bare Ir(111) slab, C atom (in C5H5; bonded to H and 2 C, and to Ir of the surface; C-C 1.49 Å, C-surface Ir 2.11 Å) of the adsorbed product of the step RuCp2 → Ru(C5H5)* + C5H5*, adsorbed at an areal density of 0.98/nm² / PBEsol ΔSCF on r2SCAN+rVV10 geometries (remark: not checked against measurements; the product may have lower forms) / binding-energy shift ΔEB of the C 1s level from that of C bound to H, 2 C and Ru in gaseous Cp2Ru after addition of the adsorbate-free surface's work function φ -0.51 eV
SiO2 (amorphous, 4.1 surface OH per nm²), C atom (in a molecule with no bond to the surface; bonded to 3 H and N; one of 2 alike) of intact adsorbed SiMe3(NMe2), adsorbed at an areal density of 0.69/nm² / PBEsol ΔSCF on r2SCAN+rVV10 geometries (remark: not checked against measurements; one small patch, and a learned potential made the glass; the surface is metastable, as it has a lower form) / C 1s BE shift referenced to C attached to 3 H and one N in TMSDMA vapor 0.14 eV
(2×2)-O/Ru(0001) (0.25 ML, hcp hollow), C atom (bonded to 3 H and N; C-N 1.45 Å; one of 3 alike) of intact adsorbed Al(NMe2)3, adsorbed at an areal density of 0.99/nm² / RPBE ΔSCF on r2SCAN+rVV10 geometries (remark: not checked against measurements) / core-level C 1s binding-energy shift (relative to C bonded to 3 H and N in gaseous Al(NMe2)3, after adding the adsorbate-free surface's work function) -0.61 eV
bare monoclinic ZrO2(-111), C atom (bonded to 3 H and C) of intact adsorbed EtSH, coverage 0.75 per nm² / HSE06 ΔSCF on r2SCAN+rVV10 geometries (remark: not checked against measurements) / C 1s CLS (reference: C bonded to 3 H and C in gas-phase C2H5SH) -0.73 eV
bare Mo(110) slab, C atom (bonded to O and Ru, and to 3 Mo of the surface; one of 3 alike) of intact adsorbed tricarbonyl(1,3-cyclohexadiene)ruthenium, adsorbed at an areal density of 0.89/nm² / PBEsol ΔSCF on r2SCAN+rVV10 geometries (remark: not checked against measurements) / core-level C 1s binding-energy shift (relative to C bonded to O and Ru in gaseous Ru(chd)(CO)3, after adding the adsorbate-free surface's work function) -3.28 eV
SiO2 on the polar faces of 4H-SiC (model 4), C atom (bonded to 1 C at 1.64 Å and 3 Si at 1.92 to 1.94 Å; 2.1 Å from the defect's centre; 1.3 Å into the 4H-SiC from the interface at the Si face (0001) of 4H-SiC) at a C dangling bond (backed by three C, a C on a Si site of the top layer) with added Cl (charge 0; at the interface at the Si face (0001) of 4H-SiC) in a stack / r2SCAN ΔSCF on HSE06 geometries (remark: atoms' shifts narrowly missed their lab check; one small model of the interface) / ΔEB(C 1s) relative to the mean EB inside the 4H-SiC without the defect 0.78 eV
O/TiN(111) (1 ML in bulk-continuation N sites, 1/3 of the O present as OH), C atom (in C4HF5, which has no bond to the surface; bonded to 2 F and C; one of 2 alike) of reacted hexafluorobutadiene (split into C4HF5 (with H from the slab, with no bond to the surface) and HF (with H from the slab, with no bond to the surface)), adsorbed at an areal density of 1.08/nm² / r2SCAN ΔSCF on r2SCAN+rVV10 geometries (remark: not checked against measurements; an idealized termination; other products may be lower; a charge-transfer final state, so the main line may lie higher) / C 1s XPS chemical shift vs. C bonded to 2 F and C in C4F6 vapor with the adsorbate-free substrate's work function added -3.99 eV / final-state term of the C 1s CLS (ref. C bound to 2 F and C in C4F6 gas, adsorbate-free surface WF added) -1.65 eV
bare GaAs(110) surface, C atom (in C3H9Si; bonded to 3 H and Si; one of 3 alike) of the adsorbed product of the step SiMe3(NMe2) → SiMe3* + NMe2*, adsorbed at an areal density of 0.74/nm² / r2SCAN ΔSCF on r2SCAN+rVV10 geometries (remark: not checked against measurements; the product may have lower forms) / C 1s BE shift referenced to C attached to 3 H and one Si in TMSDMA vapor -0.72 eV / initial-state component of the C 1s chemical shift with respect to C with one Si and 3 H neighbours in N,N-dimethyltrimethylsilylamine vapour 0.90 eV / C 1s XPS shift, final-state part (ref. C bonded to 3 H and 1 Si in SiMe3(NMe2) gas) -1.62 eV
hydroxylated (001) face of anatase-phase TiO2 bearing 4.7 terminal OH groups per square nanometer, C atom (bonded to 3 H and C) of intact adsorbed EtSH, adsorbed at an areal density of 0.78/nm² / HSE06 ΔSCF on r2SCAN+rVV10 geometries (remark: not checked against measurements; the real surface's full reconstruction is left out) / C 1s CLS (reference: C bonded to 3 H and C in gas-phase C2H5SH) -0.53 eV
bare bixbyite In2O3(111), C atom (in C3H9Si; bonded to 3 H and Si; C-Si 1.88 Å) of the adsorbed product of the step SiMe3(NMe2) → SiMe3* + NMe2*, coverage 0.56 per nm² / HSE06 ΔSCF on r2SCAN+rVV10 geometries (remark: not checked against measurements; the product may have lower forms) / C 1s BE shift referenced to C attached to 3 H and one Si in TMSDMA vapor -0.13 eV
bare RuAl(110) surface, C atom (bonded to F and 2 C, and to Ru of the surface; one of 2 alike) of intact adsorbed hexafluorobutadiene, adsorbed at an areal density of 1.00/nm² / r2SCAN ΔSCF on r2SCAN+rVV10 geometries (remark: not checked against measurements; at best metastable, as a reacted form is lower) / core-level C 1s binding-energy shift (relative to C bonded to 2 C and F in gaseous C4F6, after adding the adsorbate-free surface's work function) -3.42 eV / initial-state part of the C 1s shift (relative to C bonded to 2 C and F in gaseous C4F6, after adding the adsorbate-free surface's work function) -0.09 eV / final-state (screening) part of the C 1s shift (relative to C bonded to 2 C and F in gaseous C4F6, after adding the adsorbate-free surface's work function) -3.33 eV
hydroxylated α-Al2O3(0001), with 15.3 bridging OH per nm², C atom (in C8H11O2Si; bonded to 2 C and Si) of the adsorbed product of the step O-H* + SiPh(OMe)3 → O-SiPh(OMe)2* + MeOH, coverage 0.73 per nm² / PBEsol ΔSCF on r2SCAN+rVV10 geometries (remark: not checked against measurements; the product may have lower forms) / core-level C 1s binding-energy shift (relative to C bonded to 2 C and Si in gaseous SiPh(OMe)3) -0.83 eV
adsorbate-free CoSi2(111) cut to expose an intact Si-Co-Si sandwich layer, C atom (in C4F5; bonded to 2 C, and to Co of the surface) of reacted hexafluorobutadiene (split into C4F5 (on Co and Si) and F (on Si)), adsorbed at an areal density of 0.91/nm² / PBEsol ΔSCF on r2SCAN+rVV10 geometries (remark: not checked against measurements; other products may be lower) / core-level C 1s binding-energy shift (relative to C bonded to 2 C and F in gaseous C4F6, after adding the adsorbate-free surface's work function) -5.54 eV
hydroxylated monoclinic (-111) HfO2 with surface densities of 2.3 × 10¹⁴ cm⁻² terminal OH, 2.3 × 10¹⁴ cm⁻² bridging OH and 2.3 × 10¹⁴ cm⁻² H2O, C atom (in C2H3O2; bonded to 3 H and C) of reacted acetic acid (split into C2H3O2 (on Hf) and H (on O)), adsorbed at an areal density of 0.76/nm² / HSE06 ΔSCF on r2SCAN+rVV10 geometries (remark: not checked against measurements; other products may be lower) / ΔBE(C 1s) vs. C bonded to 3 H and C in AcOH(g) -1.31 eV
β-Si3N4(0001) slab terminated by 6.0 NH2 and 6.0 NH per square nanometer of surface, C atom (in C6H18N3Sn; bonded to 3 H and N; one of 6 alike) of the adsorbed product of the step N-H* + Sn(NMe2)4 → N-Sn(NMe2)3* + HNMe2, adsorbed at an areal density of 0.67/nm² / r2SCAN ΔSCF on r2SCAN+rVV10 geometries (remark: not checked against measurements; the product may have lower forms) / C 1s BE shift vs. C bonded to 3 H and N in Sn(NMe2)4(g) -0.96 eV / C 1s XPS binding energy shift due to initial-state effects, relative to C attached to 3 H and N in tetrakis(dimethylamino)tin (TDMASn) vapor -0.14 eV / final-state (screening) part of the C 1s shift (relative to C bonded to 3 H and N in gaseous Sn(NMe2)4) -0.82 eV
bare NiSi (010) substrate (Pnma axes, b < a, c), C atom (bonded to F, and to 2 Si and Ni of the surface) of intact adsorbed CF, adsorbed at an areal density of 0.89/nm² / r2SCAN ΔSCF on r2SCAN+rVV10 geometries (remark: not checked against measurements; the thin slab distorts; the surface is metastable, as it has a lower form; a bond of the surface opens) / C 1s binding energy shift relative to C bonded to 4 H in gas-phase CH4, with the work function of the adsorbate-free surface added -1.89 eV / initial-state (IS) shift of the C 1s core-electron binding energy from that of C attached to 4 H in gaseous CH4, corrected by adding the adsorbate-free surface's work function 3.14 eV / C 1s binding-energy shift due to final-state effects, relative to carbon bonded to 4 hydrogen atoms in gaseous CH4, after adding the work function of the surface without adsorbates -5.03 eV
clean (100) surface of silicon with p(2×2) ordering of buckled dimers, C atom (bonded to O and Co; one of 2 alike) of intact adsorbed CoCp(CO)2, adsorbed at an areal density of 0.85/nm² / HSE06 ΔSCF on r2SCAN+rVV10 geometries (remark: not checked against measurements; partly dissociated, with a bond stretched by over 18%; less sure, as electrons probably drifted into a level that the hole pulls down) / core-level C 1s binding-energy shift (relative to C bonded to O and Co in gaseous CoCp(CO)2) -0.55 eV
bare W(110), C atom (in C10H10Hf; bonded to H, 2 C and Hf; one of 7 alike) of reacted HfCp2Me2 (split into C10H10Hf (on W) and 2 × CH3 (on W)), coverage 0.88 per nm² / r2SCAN ΔSCF on r2SCAN+rVV10 geometries (remark: not checked against measurements; other products may be lower) / core-level C 1s binding-energy shift (relative to C bonded to H, 2 C and Hf in gaseous HfCp2Me2, after adding the adsorbate-free surface's work function) -0.56 eV / initial-state part of the C 1s shift (relative to C bonded to H, 2 C and Hf in gaseous HfCp2Me2, after adding the adsorbate-free surface's work function) 1.66 eV / final-state (screening) part of the C 1s shift (relative to C bonded to H, 2 C and Hf in gaseous HfCp2Me2, after adding the adsorbate-free surface's work function) -2.22 eV
4H-SiC (P63mc), Ge on Si's site next to interstitial H, 4H polytype, charge +1, on the Si site with 4 C at 1.89 to 1.90 Å, atom: C with 1 H at 1.11 Å, 3 Si at 1.93 to 2.03 Å and 1 Ge at 2.04 Å, 1.1 Å from the defect / PBEsol ΔSCF on r2SCAN geometries (remark: such values missed their lab check; it made C-H's shift too negative) / C 1s binding energy shift with respect to the corresponding site in the pristine bulk 1.38 eV / C 1s core-level shift with respect to the site-averaged pristine bulk value 1.41 eV